Simulation summary

With r²SCAN, we obtain for MoNi₄ on 3C-SiC(001) an interface energy of 1.16 J/m².
Calculations on Ir2Si on Si(001), with segregated As with r²SCAN yield an interface energy of -0.05 J/m².
With r²SCAN, we obtain for MgY on SiGe(110) an interface energy of -1.13 J/m².
With r²SCAN, we obtain for Ta₂Co on Ga₂AsSb(110) an interface energy of 0.75 J/m².
Calculations on PtSn on In₂AsP(110) with r²SCAN yield an interface energy of 0.70 J/m².
With r²SCAN, we obtain for ZrRu₂ on 4H-SiC(0001) an interface energy of 0.58 J/m².
Calculations on CoSi2 on CdTe(001) with r²SCAN yield an interface energy of 1.38 J/m².
With r²SCAN, we obtain for CoSn₂ on Ge(111) an interface energy of 0.71 J/m².